Calculated properties

| Formula | Symmetry | Case | Theory | Remark | Result |
|---|---|---|---|---|---|
| silicon-I | - | Rh at an interstitial site, charge +1, spin 1, about Td symmetry, nucleus: Si with 4 Si at 2.33 to 2.35 Å, 4.82 Å from the atom with the most spin, mean of 4 alike | HSE06 | the isotropic part lacks core polarization | isotropic hyperfine interaction with the ²⁹Si nucleus 3.48 MHz; anisotropic HF interaction constant b for ²⁹Si (defined by A∥ = a + 2b) 0.23 MHz |
| the reaction SiH2I2* → SiH2I* + I* on Ni/Si-terminated NiSi(111) precovered with 5.2 I per nm² | - | 1.16 nm² cell | harmonic transition-state theory on RPBE//rev-vdW-DF2 | the surface itself rearranges | log10(reaction probability per collision from the gas) at 300 °C, site blocking by the layer ignored -28.6 |
| rutile TiO2 | P42/mnm | Ga on Ti's site next to a vacancy of O, charge 0, spin 1/2, about C1 symmetry, nucleus: O with 3 Ti at 1.86 to 2.01 Å, 2.01 Å from the atom with the most spin | HSE06 | the defect's images may have set the spin's place | ¹⁷O principal hyperfine coupling constant (smallest in magnitude) 0.72 MHz; principal component of A(¹⁷O) with the second-largest magnitude 8.17 MHz; ¹⁷O principal hyperfine coupling constant (largest in magnitude) 10.2 MHz; core-polarisation term of the isotropic ¹⁷O HFCC -1.31 MHz |
| zinc-blende ZnSe | F-43m | Ga on Zn's site, charge +1, no free-carrier scattering, 1e20 defects/cm³ | HSE06 (partly with r²SCAN force constants) + T-matrix and Boltzmann transport | the same calculation in r2SCAN missed its lab check on dopants that give free carriers | ⟨τph-def⁻¹⟩ at 0.5 THz (mass difference only) 8.5e-05 ns⁻¹; ⟨τph-def⁻¹⟩ at 1 THz (mass difference only) 0.0020 ns⁻¹; ⟨τph-def⁻¹⟩ at 1.5 THz (mass difference only) 0.021 ns⁻¹; ⟨τph-def⁻¹⟩ at 2 THz (mass difference only) 0.17 ns⁻¹; ⟨τph-def⁻¹⟩ at 3 THz (mass difference only) 0.25 ns⁻¹ |
| amorphous In-Ga-Zn oxide (In:Ga:Zn = 3:1:1) | - | In atom (bonded to 6 O at 2.09 to 2.37 Å) (the lower in coupling of 2 such), defect-free, quenched sample 6 | r²SCAN with semicore states | such values missed their lab check, which had only other elements; a learned potential made the glass | ¹¹⁵In quadrupole coupling C_Q (eQV_zz/h) 205 MHz |
| gaseous VS2 | - | name: vanadium disulfide | binary-encounter-Bethe (BEB) theory on Hartree-Fock orbitals with an ωB97M-V threshold | not checked against measurements; its ionization threshold is unsure | total electron-impact ionization cross section at 10 eV 0.317 Å²; total electron-impact ionization cross section at 12 eV 1.22 Å²; total electron-impact ionization cross section at 15 eV 3.35 Å²; total electron-impact ionization cross section at 20 eV 6.10 Å² |
| F-43m BAs containing 5.7×10²⁰ cm⁻³ of Ge_B defects (1.56% of B sites) | - | periodic dopants in the neutral charge state, lattice vectors of the r2SCAN-relaxed undoped host, spin-orbit effects omitted | TASK on r²SCAN geometries | the same calculation in HSE06 missed its lab check | computed change in Eg with doping (host-like valence edge to host-like conduction edge) -0.053 eV |
| fluorinated (-111) surface of monoclinic HfO2 with 18.3 fluorine atoms per square nanometer | - | recoil ejection of HfF from the surface, outward-normal kick to the whole HfF group, 3 Hf-O and 4 Hf-F bonds to the surface, Hf 1.78 Å below the highest atom, 1.31 nm² cell, 0 K | r²SCAN | - | average net atomic charge (Bader) per O atom bonded to it before the recoil is applied -1.28 e |
| substitutional Li on the Al site at the 180° domain wall lying in the (10-10) plane of wurtzite AlN | - | zigzag inversion domain boundary (IDB*), charge state q = -2, one defect per 185 Å² of wall, planar wall motion | PBEsol on r²SCAN+rVV10 geometries | not checked against measurements; uncorrected for its images' field, which can attract the wall | activation energy for the domain wall to step through the defect (easier direction) 4.398 eV; ΔE‡ of the domain-wall step through the defect, harder direction 4.834 eV; ΔE_barrier for the DW to pass the defect, overall, easier direction 5.854 eV; ΔE_barrier for the DW to pass the defect, overall, harder direction 5.854 eV |
| gaseous GaCl(OH)2 | - | name: chlorodihydroxogallium | binary-encounter-Bethe (BEB) theory on Hartree-Fock orbitals with an ωB97M-V threshold | not checked against measurements | total electron-impact ionization cross section at 12 eV 0.00454 Å² |
| an extra Ir atom in amorphous Si2N2O | - | charge +2, mean over cells' lowest sites | r²SCAN | a learned potential made the glass; the guest binds to a flaw of the glass in some cells | atoms-in-molecules (AIM) charge on Ir 0.40 e; total spin moment M_tot 1 Bohr magnetons |
| gaseous MnCp(CO)(SMe2) | - | name: carbonyl(cyclopentadienyl)(dimethyl sulfide)manganese | B2GP-PLYP-D3(BJ)//ωB97X-D3(BJ) | not checked against measurements; a ground state's spin is unsure; spin-contaminated | negative-ion vertical detachment energy (ion made up of loosely held fragments) 1.00 eV |
| amorphous InGaO_x (In/Ga = 1/2) | - | O atom (bonded to 2 In and 2 Ga; 2.83 Å from the defect) at interstitial H (charge +1; as a hydroxyl; nearest metals In at 2.5 Å, In at 2.5 Å, In at 2.7 Å, Ga at 2.7 Å and Ga at 2.7 Å) | r²SCAN | not checked against measurements; a learned potential made the glass; without the cell's charged background, about 0.2 eV higher per unit of positive charge; with the core hole its sign may differ | initial-state ΔBE(O 1s) vs. the O mean in the defect-free film -0.26 eV; initial-state O 1s core-level binding energy shift relative to the same atom in the defect-free structure 0.05 eV |
| zinc-blende aluminum arsenide | F-43m, no. 216 | Al vacancy next to La incorporated on the Al sublattice, at the global minimum of its migration energy profile | DD-r²SCAN | not checked against measurements | minimum eigenvalue of the elastic dipole tensor P(q = -3), electron chemical potential at the VBM (positive for a defect that expands the host) -3.4 eV; elastic dipole tensor, middle principal component, q = -3, EF at VBM, positive if the defect expands the lattice 9.9 eV; highest principal component of the elastic dipole tensor, P_max (charge state -3, Fermi level at the valence band maximum, positive for expansion of the host) 11.5 eV |
| pristine Ir(111) | - | C atom (in C5H7CuO2; bonded to H and 2 C) of the adsorbed product of the step Cu(acac)2 → Cu(acac)* + acac*, adsorbed at an areal density of 0.98/nm² | r²SCAN on r²SCAN+rVV10 geometries | the product may have lower forms | net Bader charge of the carbon atom in the ground state 0.11 e |
| Al(C2H5)2Cp adsorbed on Al-terminated Ni2Al3(10-11) | - | - | rev-vdW-DF2 | this method missed its lab check on binding energies; an adsorbate's ring lies on the surface, and has nearly left its metal; some starts fell apart, so it may be short-lived | harmonic Gibbs free energy of adsorption at 10 Pa and 200 °C -0.65 eV; harmonic Gibbs free energy of adsorption at 10 Pa and 300 °C -0.35 eV; harmonic Gibbs free energy of adsorption at 10 Pa and 400 °C -0.05 eV |
| tetragonal germanium dioxide | - | Si incorporated on the Ge sublattice next to Al incorporated on the Ge sublattice, charge 0, spin 1/2, about Cs symmetry, nucleus: O with 2 Ge at 1.85 to 1.87 Å and 1 Al at 1.91 Å, 2.7 Å from the atom with the most spin, mean of 2 alike | HSE06 | - | ¹⁷O principal hyperfine coupling constant (smallest in magnitude) 0.20 MHz; principal component of A(¹⁷O) with the second-largest magnitude 0.29 MHz; ¹⁷O principal hyperfine coupling constant (largest in magnitude) -14.0 MHz; core-polarisation term of the isotropic ¹⁷O HFCC 3.73 MHz |
| rock-salt ZnO with 12.5% Ga substitution and 6.25% compensating cation vacancies (both per cation site) | - | 0 GPa, Zn39Ga6O48 quasirandom supercell, single configuration | HSE06 on r²SCAN+rVV10 geometries | not checked against measurements | VBM relative to wurtzite, aligned at the anions -0.10 eV; conduction-band offset relative to the wurtzite phase, aligned at the anions 0.26 eV |
| H3PO4-mediated hydrolysis of the Si-O bond in the Si(CF3)(OH)2-OSiH3 cluster (low-k film or silane monolayer model) in aqueous solution | - | plus 3 explicit H2O, etchant conc. 1 M, proceeding associatively on a path other than the lowest found | r²SCAN-D4/SMD//B3LYP-D4 | this method missed its lab check | free energy of activation ΔG_act (25 °C, max. rise from reactants or any prior minimum) 43.9 kJ/mol |
| five-coordinate site of GaF3(01-12) | - | ligand transfer F* + SOCl2 → Cl* + SOFCl, which hands Cl to a top Ga atom (originally bonded to 5 F), 2.01 nm² supercell | RPBE//r²SCAN+rVV10 | not checked against measurements; the ligand ends on another atom | reaction energy ΔE = E(separated products) − E(separated reactants) -0.11 eV; desorption energy of the volatile product -0.85 eV |
| nickel disilicide | Fm-3m, no. 225 | Pd incorporated on the Ni sublattice | r²SCAN | - | partial charge on palladium from Bader analysis -1.40 e; Pd site moment, m(Pd) 0 Bohr magnetons; defect relaxation volume 9.2 Å3; minimum Pd-Si distance 2.44 angstrom |
| pristine InP(110) | - | C atom (in C2H6In; bonded to 3 H and In; C-In 2.23 Å) of reacted InMe3 (split into C2H6In (on In and P) and CH3 (on P)), adsorbed at an areal density of 0.68/nm² | PBEsol ΔSCF on r²SCAN+rVV10 geometries | not checked against measurements; other products may be lower | C 1s BE shift relative to C coordinated to 3 H and one In in trimethylindium (TMI) vapor -1.22 eV |
| gaseous CrCp(CO)2(NO) | - | name: dicarbonyl(cyclopentadienyl)(nitrosyl)chromium | ωB97X-D3(BJ) | - | angle between the Cr–C and Cr–N bonds 94 deg; ∠Cp–Cr–N 127 deg |
| zinc blende ZnO doped with In on 12.5% of cation sites, charge-compensated by cation vacancies on 6.25% of cation sites | - | 0 GPa, Zn39In6O48 quasirandom supercell, single configuration | r²SCAN+rVV10 | - | effective CN of Zn 3.9; average bond distance of Zn to its bonded neighbors 1.962 angstrom; effective CN of In 4.4; average bond distance of In to its bonded neighbors 2.102 angstrom; effective CN of O 3.7; average bond distance of O to its bonded neighbors 1.976 angstrom |
| hydroxylated α-Al2O3(0001), with 15.3 bridging OH per nm² | - | reaction O-H* + (O)2SiH(NMe2)* → (O)3SiH* + HNMe2 (later ligand exchange; following O-H* + SiH(NMe2)3 → O-SiH(NMe2)2* + HNMe2 and then O-H* + O-SiH(NMe2)2* → (O)2SiH(NMe2)* + HNMe2; the grafted Si is bonded to two O of the surface), 1.37 nm² cell | r²SCAN+rVV10 | not checked against measurements | ΔE_rxn (to separated products) 0.52 eV |
| pristine Cu(100) | - | C atom (in C6H16NSi; bonded to H, N and 2 C; one of 2 alike) of reacted SiH3(NiPr2) (split into C6H16NSi (on Cu) and H (on Cu)), adsorbed at an areal density of 0.99/nm² | r²SCAN ΔSCF on r²SCAN+rVV10 geometries | not checked against measurements; other products may be lower; the hole is probably overscreened in this small cell | core-level C 1s binding-energy shift (relative to C bonded to H, N and 2 C in gaseous SiH3(NiPr2), after adding the adsorbate-free surface's work function) -1.21 eV; final-state (screening) part of the C 1s shift (relative to C bonded to H, N and 2 C in gaseous SiH3(NiPr2), after adding the adsorbate-free surface's work function) -1.80 eV |
| bimolecular gas-phase exchange ZrH3Cl + SiH4 → ZrH4 + SiH3Cl | - | - | collision-limit rate theory on ωB97M-V//ωB97X-D3(BJ) | not checked against measurements; no saddle was found, and the real rate may be far lower | decadic logarithm of an upper limit on the reaction rate constant in cm³ per molecule per second at 100 °C in the high-pressure limit -28.4; decadic logarithm of an upper limit on the reaction rate constant in cm³ per molecule per second at 200 °C in the high-pressure limit -24.4; decadic logarithm of an upper limit on the reaction rate constant in cm³ per molecule per second at 300 °C in the high-pressure limit -21.7; decadic logarithm of an upper limit on the reaction rate constant in cm³ per molecule per second at 400 °C in the high-pressure limit -19.9 |
| palladium monosilicide | Pnma, no. 62 | freestanding [100]-oriented nanowire, 0.97 nm in diameter,, 28 atoms/cell, cell formula Pd14Si14 | PBEsol + non-self-consistent spin-orbit coupling on rescaled r²SCAN geometries | partly reconstructed from the ideal cut | DOS at EF 0.194 states/(eV atom) |
| prereaction complex for gas-phase formation of Zr(OOH)F3 and HF from ZrF4 and H2O2 by protonolysis | - | multiplicity: singlet | ωB97X-D3(BJ) | - | H–F distance (bond formed in the reaction) 1.89 angstrom; Mayer bond order of the H–F bond formed in the reaction 0.04 |
| clean 2×1-reconstructed Si0.75Ge0.25(001) surface | - | band of the Si-Si stretch of SiH bonded to two Cl and Si (mixed with the symmetric Si-Cl stretch of Cl bonded to Si; motion of the slab's own bonds; one mode per cell) at the reacting site after the step SiH2Cl2(g) → SiHCl2* + H* (at the two atoms of one dimer (bare Si and bare Si)), 2.4 nm² surface cell | PBEsol | the product may have lower forms | bond length averaged over the stretching bonds 2.328 angstrom |
| vacancy on the Si site near the interface of SiO2 and relaxed Si0.5Ge0.5 (001) | - | 8.9 Å from interface 2 on the Si0.5Ge0.5 side, at a site with 2 Ge and 2 Si nearest neighbours | HISS | one site in one model; shallow levels aren't counted | stable charge state q at EF = EV (Si0.5Ge0.5) 1 e; charge state with the lowest formation energy for EF at the CBM of Si0.5Ge0.5 -2 e |
| wurtzite aluminum nitride | P63mc, no. 186 | Ti incorporated on the Al sublattice next to Mg incorporated on the Al sublattice, lowest formation energy configuration for each q | HSEsol | not checked against measurements | relaxation volume at charge +1, Fermi level at the top of the valence band 7.6 Å3; ΔV_rel (q = +1, EF = EC) 14.4 Å3; dE_f/dε_∥ ((001) biaxial strain, tension positive, charge state +1, EF = E_VBM) -147 meV/%; strain derivative of the defect formation energy for uniaxial stress along [100] (tensile strain positive), charge state +1, EF at the VBM, minimum over defect orientations -53 meV/%; maximum strain derivative of the defect formation energy over orientations, uniaxial tension along [100], charge state +1, Fermi level at the VBM -51 meV/% |